B8PAs6Sb [Cm, no. 8], neutral B vacancy (site 4 of 8), relative to the pure elements, supercell of 32 atoms / r²SCAN+D3(BJ)-ATM (remark: doubtful: it includes the strain energy of another functional's geometry) / formation enthalpy: 1.62 eV
CaZn [Cmcm, no. 63], neutral Zn vacancy, 24-atom cell, Ca-rich growth conditions / hybrid DFT (HSE06) (remark: doubtful: it includes the strain energy of another functional's geometry) / formation enthalpy: 0.29 eV
InGa3ScAlN6 [R3, no. 146], neutral N vacancy (next to 3 Ga and 1 In), relative to the pure elements, supercell of 24 atoms / DFT (r2SCAN) / formation enthalpy: 3.24 eV
La3Zn8In3 [C2/m, no. 12], neutral antisite La on the In sublattice (8-fold site), relative to the pure elements, supercell of 28 atoms / DFT (r2SCAN) / formation enthalpy: 0.86 eV
Zn6STe5 [Pm, no. 6], neutral Te vacancy (site 2 of 5), relative to the pure elements, supercell of 24 atoms / DFT (PBEsol) / formation enthalpy: 3.07 eV
Pb7SeTe6 [I4/mmm, no. 139], neutral antisite Te on the Pb sublattice (site 2 of 4), relative to the pure elements, supercell of 28 atoms / vdW-DF2 (remark: doubtful: it includes the strain energy of another functional's geometry) / formation enthalpy: 1.43 eV
TiCuAl6 [Cmmm, no. 65], neutral C at an interstitial site, relative to the pure elements, supercell of 32 atoms / hybrid DFT (HSE06) (remark: doubtful: it includes the strain energy of another functional's geometry) / formation enthalpy: 2.06 eV
RuNiAl12 [Amm2, no. 38], neutral Al vacancy (next to 9 Al, 1 Ni and 1 Ru), relative to the pure elements, supercell of 28 atoms / r²SCAN-L (remark: doubtful: it includes the strain energy of another functional's geometry) / formation enthalpy: -0.25 eV
TaCuGe [Pnma, no. 62], neutral Ta vacancy, relative to the pure elements, supercell of 24 atoms / hybrid DFT (HSE06) (remark: doubtful: it includes the strain energy of another functional's geometry) / formation enthalpy: 1.86 eV
InGaAsSb [Cm], neutral In-on-Ga antisite (site 1 of 3), 36-atom cell, from the pure elements / DFT-LDA (remark: doubtful: it includes the strain energy of another functional's geometry) / formation enthalpy: 0.04 eV
Au3Ag3In2 [P3m1], neutral In vacancy (next to 3 Ag and 6 In), 32-atom cell, from the pure elements / r²SCAN+SOC (remark: doubtful: it includes the strain energy of another functional's geometry) / formation enthalpy: -0.24 eV
Ti3Ge [Pm-3n, no. 223], neutral Ge vacancy, 32-atom cell, Ge-rich growth conditions / r²SCAN+SOC / formation enthalpy: 4.52 eV
Nb8Al [Fmmm, no. 69], neutral antisite Nb on the Al sublattice, 36-atom cell, Al-rich growth conditions / DFT (PBEsol) / formation enthalpy: 0.33 eV
MgIr2In [P4/mmm], neutral Ir-on-Mg antisite, 32-atom cell, from the pure elements / r²SCAN+SOC / formation enthalpy: 2.05 eV
CuSnBi [F-43m], neutral Bi-on-Sn antisite, 24-atom cell, from the pure elements / PET-OMAD-S (machine-learned potential) / formation enthalpy: 0.19 eV
ZrGaSe [P4/nmm, no. 129], neutral antisite Ga on the Zr sublattice, relative to the pure elements, supercell of 24 atoms / DFT (PBEsol) / formation enthalpy: 3.16 eV
InAl7N8 [Cm], neutral N interstitial, 32-atom cell, from the pure elements / PET-OMat-S (machine-learned potential) / formation enthalpy: 3.84 eV
Tl3SCl [C2/m, no. 12], neutral native Tl interstitial, relative to the pure elements, supercell of 30 atoms / r²SCAN+rVV10 / formation enthalpy: 0.84 eV
ErAgW2O8 [C2/m, no. 12], neutral O vacancy (site 1 of 5), relative to the pure elements, supercell of 24 atoms / DFT (r2SCAN) / formation enthalpy: 3.84 eV
AlB6N7 [C2, no. 5], neutral H at an interstitial site, relative to the pure elements, supercell of 56 atoms / hybrid DFT (HSE06) / formation enthalpy: 4.38 eV
ordered W0.25Mo0.75SSe [Pmm2, no. 25], neutral antisite Mo on the Se sublattice (next to 3 Mo), relative to the pure elements, supercell of 24 atoms / SevenNet-0 (machine-learned potential) (remark: doubtful: it includes the strain energy of another functional's geometry) / formation enthalpy: 4.01 eV
Zr2RuPt3Si4 [P-4m2, no. 115], neutral antisite Ru on the Pt sublattice (4-fold site), relative to the pure elements, supercell of 30 atoms / DFT (r2SCAN) / formation enthalpy: 1.07 eV
TiTaRu6 [P4/mmm, no. 123], neutral antisite Ta on the Ru sublattice (next to 8 Ru and 4 Ti), relative to the pure elements, supercell of 32 atoms / DFT (r2SCAN) / formation enthalpy: -0.85 eV
Ta4V2C3 [P3m1], neutral C vacancy (site 2 of 3), 36-atom cell, from the pure elements / hybrid DFT (HSE06) (remark: doubtful: it includes the strain energy of another functional's geometry) / formation enthalpy: 3.36 eV